Relaxed structures from a DFT study of these cases, among others:
- the reaction HF(g) → HF(surface, split or whole) on a rearranged form of fluorinated hexagonal La2O3(0001), with F, after adsorbing 0.8 HF per nm²
- the removal of one surface atom as LaF3(g) on a rearranged form of fluorinated hexagonal La2O3(0001), with F, after adsorbing 0.8 HF per nm²
- the reaction HF(g) → HF(surface, split or whole) on a rearranged form of fluorinated hexagonal La2O3(0001), with F, after adsorbing 1.7 HF per nm²
- the removal of one surface atom as LaF3(g) on a rearranged form of fluorinated hexagonal La2O3(0001), with F, after adsorbing 1.7 HF per nm²
- the removal of one surface atom as H2O(g) on a rearranged form of fluorinated hexagonal La2O3(0001), with F, after adsorbing 1.7 HF per nm²
- the reaction HF(g) → HF(surface, split or whole) on a rearranged form of fluorinated hexagonal La2O3(0001), with F, after adsorbing 3.3 HF per nm²
- the removal of one surface atom as LaF3(g) on a rearranged form of fluorinated hexagonal La2O3(0001), with F, after adsorbing 3.3 HF per nm²
- the removal of one surface atom as H2O(g) on a rearranged form of fluorinated hexagonal La2O3(0001), with F, after adsorbing 3.3 HF per nm²

They can include metastable forms and reference structures, such as a clean host or a free molecule. Learned potentials proposed many of the starting structures, and made any amorphous part.

The starting surface (F18La36O45), relaxed in r2SCAN+rVV10 with the first 45 atoms held:
99
Lattice="11.7859 0 0 -5.893 10.2069 0 0 0 31" pbc="T T F"
O 1.963 1.134 2
O 5.891 1.134 2
O 9.82 1.134 2
O -0.001 4.536 2
O 3.927 4.536 2
O 7.856 4.536 2
O -1.966 7.938 2
O 1.963 7.938 2
O 5.891 7.938 2
La -0.001 2.267 2.603
La 3.928 2.267 2.603
La 7.856 2.267 2.603
La -1.965 5.67 2.603
La 1.963 5.67 2.603
La 5.892 5.67 2.603
La -3.93 9.072 2.603
La -0.001 9.072 2.603
La 3.928 9.072 2.603
O 3.926 0 4.106
O 7.855 0 4.106
O 11.784 0 4.106
O 1.962 3.402 4.106
O 5.891 3.402 4.106
O 9.82 3.402 4.106
O -0.002 6.805 4.106
O 3.926 6.805 4.106
O 7.855 6.805 4.106
La 1.96 1.131 5.585
La 5.888 1.131 5.585
La 9.817 1.131 5.585
La -0.005 4.533 5.585
La 3.924 4.533 5.585
La 7.853 4.533 5.585
La -1.969 7.936 5.585
La 1.96 7.936 5.585
La 5.888 7.936 5.585
O -0.004 2.265 6.241
O 3.924 2.265 6.241
O 7.853 2.265 6.241
O -1.968 5.668 6.241
O 1.96 5.668 6.241
O 5.889 5.668 6.241
O -3.933 9.07 6.241
O -0.004 9.07 6.241
O 3.924 9.07 6.241
O 1.96 1.131 8.032
O 5.889 1.131 8.032
O 9.818 1.131 8.032
O -0.004 4.533 8.031
O 3.924 4.533 8.031
O 7.853 4.534 8.031
O -1.969 7.936 8.031
O 1.96 7.936 8.031
O 5.889 7.936 8.031
La -0.004 2.265 8.696
La 3.925 2.265 8.696
La 7.853 2.265 8.696
La -1.969 5.668 8.696
La 1.96 5.667 8.695
La 5.889 5.667 8.695
La -3.933 9.07 8.696
La -0.004 9.07 8.696
La 3.925 9.07 8.697
F 1.96 3.4 9.767
F 5.889 3.4 9.767
F 9.818 3.4 9.767
F -0.004 6.801 9.767
F 3.924 6.801 9.767
F 7.854 6.801 9.767
F -1.968 10.203 9.767
F 1.961 10.204 9.766
F 5.889 10.204 9.767
O -0.004 2.265 11.464
O 3.925 2.265 11.463
O 7.853 2.265 11.462
O -1.968 5.668 11.464
O 1.961 5.667 11.465
O 5.889 5.668 11.464
O -3.933 9.07 11.464
O -0.004 9.069 11.463
O 3.925 9.069 11.463
La 1.96 3.399 12.181
La 5.889 3.399 12.18
La 9.818 3.399 12.18
La -0.004 6.802 12.18
La 3.925 6.801 12.18
La 7.854 6.801 12.18
La -1.968 10.204 12.18
La 1.96 10.204 12.179
La 5.889 10.203 12.18
F 1.961 1.131 13.314
F 5.89 1.131 13.313
F 9.817 1.131 13.313
F -0.004 4.533 13.314
F 3.926 4.533 13.314
F 7.853 4.532 13.313
F -1.968 7.936 13.314
F 1.96 7.936 13.314
F 5.889 7.936 13.314

The surface at one coverage (F19HLa36O45), relaxed in r2SCAN+rVV10 with the first 45 atoms held:
101
Lattice="11.7859 0 0 -5.893 10.2069 0 0 0 31" pbc="T T F"
O 1.963 1.134 2
O 5.891 1.134 2
O 9.82 1.134 2
O -0.001 4.536 2
O 3.927 4.536 2
O 7.856 4.536 2
O -1.966 7.938 2
O 1.963 7.938 2
O 5.891 7.938 2
La -0.001 2.267 2.603
La 3.928 2.267 2.603
La 7.856 2.267 2.603
La -1.965 5.67 2.603
La 1.963 5.67 2.603
La 5.892 5.67 2.603
La -3.93 9.072 2.603
La -0.001 9.072 2.603
La 3.928 9.072 2.603
O 3.926 0 4.106
O 7.855 0 4.106
O 11.784 0 4.106
O 1.962 3.402 4.106
O 5.891 3.402 4.106
O 9.82 3.402 4.106
O -0.002 6.805 4.106
O 3.926 6.805 4.106
O 7.855 6.805 4.106
La 1.96 1.131 5.585
La 5.888 1.131 5.585
La 9.817 1.131 5.585
La -0.005 4.533 5.585
La 3.924 4.533 5.585
La 7.853 4.533 5.585
La -1.969 7.936 5.585
La 1.96 7.936 5.585
La 5.888 7.936 5.585
O -0.004 2.265 6.241
O 3.924 2.265 6.241
O 7.853 2.265 6.241
O -1.968 5.668 6.241
O 1.96 5.668 6.241
O 5.889 5.668 6.241
O -3.933 9.07 6.241
O -0.004 9.07 6.241
O 3.924 9.07 6.241
O 1.962 1.138 8.02
O 5.891 1.129 7.986
O 9.815 1.139 8.041
O 0.002 4.529 8.027
O 3.92 4.528 8.02
O 7.852 4.528 8.04
O -1.964 7.939 8.04
O 1.952 7.934 8.041
O 5.885 7.938 8.028
La 3.942 2.255 8.644
La -0.002 2.271 8.695
La 7.843 2.264 8.719
La -1.965 5.665 8.701
La 1.956 5.663 8.695
La 5.889 5.675 8.69
La -3.939 9.066 8.69
La -0.008 9.08 8.72
La 3.926 9.069 8.698
F 1.991 10.186 9.743
F 0.005 0.01 9.775
F 3.858 0 9.753
F -1.939 3.416 9.777
F 1.977 3.39 9.813
F 5.853 3.455 9.753
F -0.004 6.768 9.777
F 3.918 6.787 9.775
F 7.857 6.799 9.77
F 5.817 1.173 10.955
F 3.757 2.362 11.424
O 0.001 2.28 11.51
O 7.997 2.356 11.494
O -1.974 5.67 11.517
O 1.95 5.655 11.51
O 5.903 5.663 11.478
O -0.011 8.899 11.494
O -3.922 9.06 11.478
O 3.932 9.065 11.453
La 7.793 0.032 12.132
La -1.951 3.412 12.238
La 5.987 3.36 12.151
La -0.007 6.78 12.238
La 3.933 6.809 12.184
La 7.848 6.805 12.191
La -1.885 10.139 12.152
La 5.887 10.193 12.184
La 1.844 3.466 12.262
F 9.811 1.093 13.325
F 2.049 1.157 13.258
F 3.947 4.444 13.258
F 5.88 7.941 13.331
F 1.99 7.96 13.325
F 7.814 4.523 13.354
F -1.979 7.975 13.354
F 0.01 4.525 13.457
O 5.842 1.157 13.553
H 5.832 1.163 14.514

The starting surface (F18La36O45), relaxed in r2SCAN+rVV10 with the first 45 atoms held:
99
Lattice="11.7859 0 0 -5.893 10.2069 0 0 0 31" pbc="T T F"
O 1.963 1.134 2
O 5.891 1.134 2
O 9.82 1.134 2
O -0.001 4.536 2
O 3.927 4.536 2
O 7.856 4.536 2
O -1.966 7.938 2
O 1.963 7.938 2
O 5.891 7.938 2
La -0.001 2.267 2.603
La 3.928 2.267 2.603
La 7.856 2.267 2.603
La -1.965 5.67 2.603
La 1.963 5.67 2.603
La 5.892 5.67 2.603
La -3.93 9.072 2.603
La -0.001 9.072 2.603
La 3.928 9.072 2.603
O 3.926 0 4.106
O 7.855 0 4.106
O 11.784 0 4.106
O 1.962 3.402 4.106
O 5.891 3.402 4.106
O 9.82 3.402 4.106
O -0.002 6.805 4.106
O 3.926 6.805 4.106
O 7.855 6.805 4.106
La 1.96 1.131 5.585
La 5.888 1.131 5.585
La 9.817 1.131 5.585
La -0.005 4.533 5.585
La 3.924 4.533 5.585
La 7.853 4.533 5.585
La -1.969 7.936 5.585
La 1.96 7.936 5.585
La 5.888 7.936 5.585
O -0.004 2.265 6.241
O 3.924 2.265 6.241
O 7.853 2.265 6.241
O -1.968 5.668 6.241
O 1.96 5.668 6.241
O 5.889 5.668 6.241
O -3.933 9.07 6.241
O -0.004 9.07 6.241
O 3.924 9.07 6.241
O 2.008 1.1 7.961
O -2.034 7.899 7.973
O 5.877 7.996 7.973
O 9.711 1.039 8.109
O 5.884 1.28 8.113
O 3.957 4.524 8.143
O 7.946 4.476 8.149
O -0.009 4.564 8.12
O 1.983 7.913 8.129
La 7.876 2.24 8.729
La 3.815 2.259 8.682
La 1.966 5.645 8.743
La -1.91 5.747 8.713
La 5.969 5.786 8.706
La 3.943 8.984 8.695
La -3.93 9.084 8.741
La 0.024 2.175 8.756
La -0.104 9.1 8.751
O 1.747 3.009 10.191
O -0.297 7.231 10.222
O 4.466 6.729 10.255
O -4.07 7.163 10.394
O -2.16 10.001 10.377
O -5.57 10.187 10.392
O 1.15 9.944 10.54
O -1.292 2.844 10.563
F 6.155 4.282 10.613
F 4.31 2.531 11.109
O 1.943 5.709 11.147
F -2.066 5.343 11.199
F 3.665 9.223 11.151
F 7.839 2.373 11.271
La 2.165 1.179 11.775
La 0.18 4.293 11.832
La -2.067 7.802 11.783
La 5.827 8.122 11.785
La 3.966 4.92 11.893
La 1.606 7.924 11.853
La 9.943 1.219 12.141
La 5.928 1.01 12.153
La 7.805 4.579 12.427
F -3.913 9.117 12.634
F 0.225 2.113 12.883
F 2.334 3.584 12.931
F 5.934 5.95 12.881
F -0.123 6.407 12.915
F -0.281 8.995 12.905
F 3.576 7.085 12.951
F 7.963 0.286 13.183
F 6.048 3.224 13.201
F 3.9 0.901 13.291
F 9.595 3.355 13.287
F 5.209 9.78 13.304
F -3.195 6.481 13.403

The surface at one coverage (F20H2La36O45), relaxed in r2SCAN+rVV10 with the first 45 atoms held:
103
Lattice="11.7859 0 0 -5.893 10.2069 0 0 0 31" pbc="T T F"
O 1.963 1.134 2
O 5.891 1.134 2
O 9.82 1.134 2
O -0.001 4.536 2
O 3.927 4.536 2
O 7.856 4.536 2
O -1.966 7.938 2
O 1.963 7.938 2
O 5.891 7.938 2
La -0.001 2.267 2.603
La 3.928 2.267 2.603
La 7.856 2.267 2.603
La -1.965 5.67 2.603
La 1.963 5.67 2.603
La 5.892 5.67 2.603
La -3.93 9.072 2.603
La -0.001 9.072 2.603
La 3.928 9.072 2.603
O 3.926 0 4.106
O 7.855 0 4.106
O 11.784 0 4.106
O 1.962 3.402 4.106
O 5.891 3.402 4.106
O 9.82 3.402 4.106
O -0.002 6.805 4.106
O 3.926 6.805 4.106
O 7.855 6.805 4.106
La 1.96 1.131 5.585
La 5.888 1.131 5.585
La 9.817 1.131 5.585
La -0.005 4.533 5.585
La 3.924 4.533 5.585
La 7.853 4.533 5.585
La -1.969 7.936 5.585
La 1.96 7.936 5.585
La 5.888 7.936 5.585
O -0.004 2.265 6.241
O 3.924 2.265 6.241
O 7.853 2.265 6.241
O -1.968 5.668 6.241
O 1.96 5.668 6.241
O 5.889 5.668 6.241
O -3.933 9.07 6.241
O -0.004 9.07 6.241
O 3.924 9.07 6.241
O 1.964 1.131 8.028
O 5.892 1.134 7.999
O 9.808 1.138 8.043
O -0.009 4.53 8.021
O 3.925 4.526 8.03
O 7.851 4.522 8.043
O -1.966 7.939 8.027
O 1.953 7.938 8.03
O 5.896 7.941 8.051
La -0.005 2.275 8.702
La 3.928 2.254 8.658
La 7.847 2.262 8.719
La -1.966 5.66 8.695
La 1.951 5.657 8.695
La 5.893 5.668 8.708
La -3.917 9.079 8.722
La -0.012 9.082 8.657
La 3.924 9.075 8.703
F 3.904 6.793 9.749
F 0.011 0.02 9.77
F -1.956 3.406 9.791
F 1.942 3.399 9.786
F 5.869 3.401 9.789
F -3.903 6.805 9.769
F -0.014 6.782 9.769
F -1.97 10.203 9.846
F 1.952 10.189 9.781
F 5.853 1.095 11.303
F 3.74 2.391 11.26
F 0.021 8.839 11.266
O 5.915 5.698 11.429
O 3.941 9.086 11.432
O 0.013 2.304 11.52
O 1.908 5.631 11.451
O -1.939 5.659 11.508
O -3.913 9.075 11.514
O 8.005 2.353 11.603
La 3.944 6.821 12.141
La 7.904 0.049 12.216
La 5.948 3.422 12.221
La 0.006 6.691 12.221
La -3.926 6.833 12.18
La -5.869 10.198 12.176
La -1.939 3.412 12.26
La 1.901 3.445 12.275
La 4.015 0.055 12.38
F 3.895 4.641 13.187
F 1.989 7.872 13.236
F 1.95 1.132 13.254
F -1.913 7.942 13.279
F 5.875 7.935 13.31
F 9.853 1.082 13.361
F 7.824 4.586 13.361
F 0.048 4.562 13.45
O 4.667 2.035 13.708
O 0.201 9.98 13.816
H 5.184 1.539 14.356
H 0.325 9.272 14.453

The surface at one coverage (F22H4La36O45), relaxed in r2SCAN+rVV10 with the first 45 atoms held:
107
Lattice="11.7859 0 0 -5.893 10.2069 0 0 0 31" pbc="T T F"
O 1.963 1.134 2
O 5.891 1.134 2
O 9.82 1.134 2
O -0.001 4.536 2
O 3.927 4.536 2
O 7.856 4.536 2
O -1.966 7.938 2
O 1.963 7.938 2
O 5.891 7.938 2
La -0.001 2.267 2.603
La 3.928 2.267 2.603
La 7.856 2.267 2.603
La -1.965 5.67 2.603
La 1.963 5.67 2.603
La 5.892 5.67 2.603
La -3.93 9.072 2.603
La -0.001 9.072 2.603
La 3.928 9.072 2.603
O 3.926 0 4.106
O 7.855 0 4.106
O 11.784 0 4.106
O 1.962 3.402 4.106
O 5.891 3.402 4.106
O 9.82 3.402 4.106
O -0.002 6.805 4.106
O 3.926 6.805 4.106
O 7.855 6.805 4.106
La 1.96 1.131 5.585
La 5.888 1.131 5.585
La 9.817 1.131 5.585
La -0.005 4.533 5.585
La 3.924 4.533 5.585
La 7.853 4.533 5.585
La -1.969 7.936 5.585
La 1.96 7.936 5.585
La 5.888 7.936 5.585
O -0.004 2.265 6.241
O 3.924 2.265 6.241
O 7.853 2.265 6.241
O -1.968 5.668 6.241
O 1.96 5.668 6.241
O 5.889 5.668 6.241
O -3.933 9.07 6.241
O -0.004 9.07 6.241
O 3.924 9.07 6.241
O 1.955 1.115 8.023
O 5.901 1.135 8.002
O 9.808 1.131 8.021
O 0.009 4.54 8.033
O 3.909 4.543 8.016
O 7.86 4.526 8.044
O -1.974 7.938 8.039
O 1.967 7.931 8.016
O 5.887 7.942 8.028
La 0.01 9.085 8.638
La -0.007 2.259 8.678
La 3.926 2.276 8.685
La 7.848 2.271 8.743
La -1.966 5.648 8.746
La 5.883 5.647 8.725
La 1.968 5.66 8.723
La -3.947 9.072 8.652
La 3.921 9.08 8.671
F 5.759 3.419 9.726
F 3.933 -0.001 9.79
F -1.828 3.405 9.782
F 1.975 3.38 9.807
F 0.019 6.836 9.8
F 3.937 6.81 9.822
F 7.83 6.84 9.816
F 1.964 10.119 9.815
F 5.872 10.186 9.928
F 7.852 3.509 11.002
F 6.175 1.285 11.145
F 0.123 2.416 11.324
F 3.767 8.918 11.325
F -3.867 9.147 11.327
F 9.589 1.261 11.396
F -0.05 8.944 11.369
O 1.963 5.613 11.518
O 5.827 5.556 11.502
O -1.915 5.676 11.502
O 3.833 2.395 11.635
La 3.965 0.165 12.188
La -0.011 6.699 12.243
La 7.756 6.79 12.234
La 5.895 3.398 12.298
La 1.995 3.474 12.328
La 4.014 6.742 12.309
La 7.787 0.009 12.372
La -1.997 3.481 12.362
La 5.664 10.205 12.455
O 5.908 8 12.95
F 1.927 1.007 13.19
F 7.931 2.193 13.336
O -2.017 8.053 13.341
F -0.007 4.609 13.399
O 1.842 7.897 13.408
F 3.944 4.55 13.484
F 7.875 4.782 13.476
O 5.663 0.733 13.722
F -0.723 1.97 13.77
O 3.688 9.916 13.93
H 2.26 8.243 14.209
H -1.97 8.144 14.298
H 9.728 0.48 14.492
H 5.813 0.786 14.668

The surface at one coverage (F24H6La36O45), relaxed in r2SCAN+rVV10 with the first 45 atoms held:
111
Lattice="11.7859 0 0 -5.893 10.2069 0 0 0 31" pbc="T T F"
O 1.963 1.134 2
O 5.891 1.134 2
O 9.82 1.134 2
O -0.001 4.536 2
O 3.927 4.536 2
O 7.856 4.536 2
O -1.966 7.938 2
O 1.963 7.938 2
O 5.891 7.938 2
La -0.001 2.267 2.603
La 3.928 2.267 2.603
La 7.856 2.267 2.603
La -1.965 5.67 2.603
La 1.963 5.67 2.603
La 5.892 5.67 2.603
La -3.93 9.072 2.603
La -0.001 9.072 2.603
La 3.928 9.072 2.603
O 3.926 0 4.106
O 7.855 0 4.106
O 11.784 0 4.106
O 1.962 3.402 4.106
O 5.891 3.402 4.106
O 9.82 3.402 4.106
O -0.002 6.805 4.106
O 3.926 6.805 4.106
O 7.855 6.805 4.106
La 1.96 1.131 5.585
La 5.888 1.131 5.585
La 9.817 1.131 5.585
La -0.005 4.533 5.585
La 3.924 4.533 5.585
La 7.853 4.533 5.585
La -1.969 7.936 5.585
La 1.96 7.936 5.585
La 5.888 7.936 5.585
O -0.004 2.265 6.241
O 3.924 2.265 6.241
O 7.853 2.265 6.241
O -1.968 5.668 6.241
O 1.96 5.668 6.241
O 5.889 5.668 6.241
O -3.933 9.07 6.241
O -0.004 9.07 6.241
O 3.924 9.07 6.241
O 1.96 1.109 8.016
O 5.889 1.109 8.016
O 9.817 1.109 8.016
O -0.004 4.537 8.007
O 3.924 4.537 8.007
O 7.853 4.537 8.007
O -1.969 7.954 8.049
O 1.96 7.954 8.049
O 5.889 7.954 8.049
La -0.004 2.278 8.701
La 3.924 2.278 8.701
La 7.853 2.278 8.701
La -1.969 5.634 8.7
La 1.96 5.634 8.7
La 5.889 5.634 8.7
La -3.933 9.089 8.671
La -0.004 9.089 8.671
La 3.924 9.089 8.671
F 1.96 3.392 9.697
F 5.888 3.392 9.696
F 9.817 3.392 9.696
F -0.004 6.781 9.787
F 3.924 6.781 9.787
F 7.853 6.78 9.787
F -0.005 0.013 9.936
F 3.924 0.013 9.936
F 7.853 0.013 9.936
F -0.005 3.036 11.227
F 3.924 3.036 11.227
F 7.853 3.041 11.227
F -3.933 8.895 11.321
F -0.004 8.895 11.322
F 3.924 8.895 11.322
O -1.968 5.573 11.53
O 1.96 5.573 11.529
O 5.888 5.573 11.529
F 1.96 1.245 11.563
F 5.89 1.246 11.563
F 9.816 1.246 11.563
La -0.004 6.671 12.202
La 3.924 6.671 12.202
La 7.853 6.671 12.201
La -1.969 10.201 12.422
La 1.96 10.2 12.422
La 5.888 10.201 12.422
La -1.969 3.442 12.48
La 1.96 3.442 12.479
La 5.889 3.442 12.48
O -1.969 7.846 13.332
O 1.96 7.845 13.332
O 5.889 7.846 13.332
O -0.004 2.078 13.638
O 3.924 2.078 13.638
O 7.853 2.078 13.638
F -0.004 4.748 13.56
F 3.924 4.748 13.56
F 7.853 4.748 13.561
F -3.933 9.974 13.823
F -0.004 9.974 13.824
F 3.924 9.974 13.824
H -1.97 8.044 14.274
H 1.96 8.043 14.275
H 5.888 8.044 14.274
H -0.004 1.947 14.591
H 3.924 1.947 14.591
H 7.853 1.948 14.591

The surface at one coverage (F26H8La36O45), relaxed in r2SCAN+rVV10 with the first 45 atoms held:
115
Lattice="11.7859 0 0 -5.893 10.2069 0 0 0 31" pbc="T T F"
O 1.963 1.134 2
O 5.891 1.134 2
O 9.82 1.134 2
O -0.001 4.536 2
O 3.927 4.536 2
O 7.856 4.536 2
O -1.966 7.938 2
O 1.963 7.938 2
O 5.891 7.938 2
La -0.001 2.267 2.603
La 3.928 2.267 2.603
La 7.856 2.267 2.603
La -1.965 5.67 2.603
La 1.963 5.67 2.603
La 5.892 5.67 2.603
La -3.93 9.072 2.603
La -0.001 9.072 2.603
La 3.928 9.072 2.603
O 3.926 0 4.106
O 7.855 0 4.106
O 11.784 0 4.106
O 1.962 3.402 4.106
O 5.891 3.402 4.106
O 9.82 3.402 4.106
O -0.002 6.805 4.106
O 3.926 6.805 4.106
O 7.855 6.805 4.106
La 1.96 1.131 5.585
La 5.888 1.131 5.585
La 9.817 1.131 5.585
La -0.005 4.533 5.585
La 3.924 4.533 5.585
La 7.853 4.533 5.585
La -1.969 7.936 5.585
La 1.96 7.936 5.585
La 5.888 7.936 5.585
O -0.004 2.265 6.241
O 3.924 2.265 6.241
O 7.853 2.265 6.241
O -1.968 5.668 6.241
O 1.96 5.668 6.241
O 5.889 5.668 6.241
O -3.933 9.07 6.241
O -0.004 9.07 6.241
O 3.924 9.07 6.241
O 1.95 1.115 8.027
O 5.889 1.116 7.991
O 9.812 1.122 8.035
O 3.92 4.527 7.988
O 7.858 4.525 7.993
O -1.964 7.961 8.043
O 1.963 7.958 8.041
O 5.891 7.977 8.037
O -0.001 4.504 8.065
La 3.928 2.263 8.634
La 5.897 5.673 8.648
La -0.012 2.266 8.718
La 7.831 2.28 8.668
La 1.971 5.643 8.744
La -3.92 9.067 8.712
La -0.002 9.084 8.662
La 3.916 9.07 8.708
La -1.97 5.642 8.754
F 5.853 3.421 9.677
F 2.11 3.376 9.817
F 9.669 3.376 9.83
F -3.879 6.773 9.758
F 3.884 6.767 9.772
F 0.008 6.853 9.766
F 3.973 0.033 9.944
F 7.818 0.02 9.936
F 5.891 10.197 9.945
H 4.874 3.898 11.003
F 0.009 2.926 11.146
F 5.912 6.169 11.096
O -1.901 5.649 11.421
O 1.918 5.644 11.449
F -3.849 8.81 11.376
F 3.866 8.813 11.383
F -0.007 8.995 11.418
F 2.092 1.252 11.496
F 9.697 1.262 11.503
F 5.96 1.485 11.667
O 4.331 3.988 11.804
F 7.532 3.99 11.84
La 0.006 6.704 12.197
La 3.94 6.495 12.343
La 1.967 3.488 12.402
La 7.885 6.503 12.354
La 1.998 10.177 12.437
La 5.89 10.197 12.408
La -1.924 3.504 12.456
La -2.001 10.172 12.459
O 5.889 7.964 13.248
La 5.914 3.109 13.441
F 0.035 4.722 13.435
O -1.936 7.899 13.36
O 1.955 7.89 13.363
O 0.01 2.081 13.577
F 3.702 2.068 13.621
O 8.125 2.098 13.745
F 5.937 5.403 13.706
F -3.938 10.033 13.805
F 3.919 10.061 13.842
F 5.871 0.288 13.894
F 8.812 5.054 13.98
F 3.096 4.965 14.053
H 5.909 7.917 14.21
H -2.018 7.867 14.319
H 2.041 7.916 14.322
H 8.536 1.736 14.538
H 0.052 1.988 14.534
H 4.065 4.285 15.261
O 4.709 3.682 15.705
H 4.168 2.943 16.001
